First-principles data

* TiZr3Se8 [No. 166]: HSE06 calculated band gap 0.59 eV
* La6CoNiAg2 [R-3]: r2SCAN width of hyperbolic range 0.00 eV, mean interband ε2 from 800 to 2500 nm 42
* EuIBr [No. 62]: r2SCAN+rVV10 other spins edge below the valence band top 2.43 eV, other spins edge above the conduction band bottom 0.44 eV
* InMgSr4 [No. 15]: r2SCAN mean Bader charge (Sr) 1.10 e, mean Bader charge (Mg) -1.71 e, mean Bader charge (In) -2.71 e
* AuAgSe [No. 9]: HSE06 calculated band gap 1.76 eV
* Al3Pd4Sc [No. 166]: r2SCAN volume 15.1 Å³/atom
* PtAuInTe3 [Cmcm]: HSE06 calculated band gap 0.00 eV
* PuNiHgO6 [No. 15]: r2SCAN+U sizes of spin moments (with spin-orbit coupling, Ni) 1.01 μB, sizes of spin moments (with spin-orbit coupling, Pu) 1.02 μB
* BaTeO4 [I41/a]: r2SCAN shifted to the HSE06 gap onset of direct absorption at 1 per μm 4.67 eV, calculated onset above band gap 0.05 eV, onset of direct absorption at 10 per μm 5.15 eV, direct absorption at 589 nm 0.00 per μm, efficiency of an ideal solar cell 0.5 μm thick by direct absorption 0.0 %
* PtNi7As2 [No. 139]: r2SCAN bulk modulus 186 GPa
* ZrVAg [P4/nmm]: r2SCAN plasma frequency 3.04 eV, rms Fermi velocity 2.72 ×10⁵ m/s, resistivity times mean free path 16.8 ×10⁻¹⁶ Ω m², lowest plasma frequency 2.07 eV, highest plasma frequency 3.42 eV, resistivity times mean free path along best axis 13.5 ×10⁻¹⁶ Ω m²
* PtIrVNb [No. 47]: r2SCAN sizes of spin moments (with spin-orbit coupling, V) 1.31 μB
* CrVO4-type titanium(III) orthophosphate [No. 63]: HSE06 calculated band gap 3.17 eV
* ZnCa [No. 63]: r2SCAN interband ε2 (0.5 eV) 58, interband ε2 (0.75 eV) 43, interband ε2 (1 eV) 23, interband ε2 (1.25 eV) 21, interband ε2 (1.5 eV) 13, interband ε2 (2 eV) 6.8
* SrZn2Si2 [I4/mmm]: r2SCAN calculated band gap 0.00 eV
* SnZn2Au4Ca [No. 166]: r2SCAN colour CIELAB (L*) 89, colour CIELAB (a*) -2, colour CIELAB (b*) -2, colour CIELAB (C*) 3
* Ag2HgGeTeS3 [Cm]: r2SCAN+rVV10 hole mass (along b) 0.35 m_e, hole mass (at 3° from the normal to the ab plane) 1.4 m_e, hole mass (at 3° from a) 3.5 m_e
* ErCd2 [P6/mmm]: r2SCAN width of hyperbolic range 0.00 eV, mean interband ε2 from 800 to 2500 nm 18
* ScTm2Na3Te6 [No. 12]: r2SCAN+rVV10 distance to the next valence band 0.00 eV
* ZnHfN2 [P3m1]: r2SCAN electron mass (in the ab plane) 0.75 m_e, electron mass (along c) 4.3 m_e
* Zn4AgRhLa2 [No. 38]: r2SCAN colour CIELAB (L*) 80, colour CIELAB (a*) -2, colour CIELAB (b*) 4, colour CIELAB (C*) 4
* BiIn3Te [No. 11]: r2SCAN+rVV10 plasma frequency 0.75 eV, rms Fermi velocity 4.89 ×10⁵ m/s, resistivity times mean free path 452 ×10⁻¹⁶ Ω m², lowest plasma frequency 0.61 eV, highest plasma frequency 0.87 eV, resistivity times mean free path along best axis 348 ×10⁻¹⁶ Ω m²
* Ta3Te2S4 [No. 156]: r2SCAN+rVV10 net moment 0.05 μB/atom
* Ag4Bi2O5 [Pnna]: r2SCAN electrons per atom (filled shells, Ag 4d) 9.7, band centre from the valence band top (filled shells, Ag 4d) -2.99 eV, electrons per atom (filled shells, Bi 6s) 1.6, band centre from the valence band top (filled shells, Bi 6s) -8.84 eV, electrons per atom (filled shells, Bi 6p) 1.5, band centre from the valence band top (filled shells, Bi 6p) -3.77 eV